HSE06 hybrid DFT run on rhombohedral CdIn4P4Se [R3m] finished: calculated lowest direct bandgap = 1.239 eV
LDA (VWN) run on rhombohedral ZrSeHI [R3m], two-dimensional (2D) nanosheet, 2 layers finished: calculated lowest direct bandgap = 0.331 eV
HISS run on (11-20)-oriented rhombohedral Ga4BP4Sb surface [R3m], 3.8 Å film finished: calculated lowest direct bandgap = 2.280 eV
r2SCAN+rVV10 run on CoS2Cl2 [C2/m] finished: calculated lowest direct bandgap = 0.915 eV
HSE06 hybrid DFT run on orthorhombic Pb5SnSe6 [Amm2] finished: calculated lowest direct bandgap = 1.179 eV
LAK run on Cs2PdSb2 [Cmcm], (010) surface, 15.1 Å film (remark: doubtful: the k-points may have missed a band edge, or a crossing of bands) finished: calculated lowest direct bandgap = 1.290 eV
PBEsol+SOC run on BaO, (10-10) film, about 8 Å thick, with Sr for the outermost Ba finished: calculated lowest direct bandgap = 1.875 eV
HSE06 hybrid DFT run on (010)-oriented monoclinic Pb3SeTe2 surface [C2/c], 6.7 Å film finished: calculated lowest direct bandgap = 0.525 eV
HISS run on (100)-oriented orthorhombic lithium indium sulfide surface, 3.4 Å film finished: calculated lowest direct bandgap = 4.005 eV; vs expt.: bulk LiInS2 (Pna21): band gap = 3.56 eV (298 K)
HSE06 hybrid DFT run on (110)-oriented orthorhombic Sr2ZnPAs surface [Cmc21], 12.2 Å film finished: calculated lowest direct bandgap = 1.251 eV
HSE06 hybrid DFT run on (001)-oriented orthorhombic CsPO2H2 surface [Pnma], 11.9 Å film finished: calculated lowest direct bandgap = 5.992 eV
HSE12s run on monoclinic Cs2SrZn2Se4 [C2/m] finished: calculated lowest direct bandgap = 2.837 eV
LAK run on CdSeO4 [Pmn21] finished: calculated lowest direct bandgap = 3.184 eV
HSEsol run on orthorhombic dicopper tin trisulfide [Cmc21] finished: calculated lowest direct bandgap = 0.691 eV
r2SCAN meta-GGA run on (100)-oriented monoclinic strontium selenite surface [P21/m], 12.6 Å film finished: calculated lowest direct bandgap = 4.316 eV
HSE06 hybrid DFT run on rhombohedral Ba2AuO2Br [R-3m] finished: calculated lowest direct bandgap = 3.550 eV